Computed values

formula; symmetry; method; result
PbGe3Br8; R-3m; r²SCAN+rVV10; volume per atom 30.8 Å³/atom
NpSr₂Cs₃Se₆; C2/m; r²SCAN+rVV10; net magnetization 0.00 Bohr magnetons per atom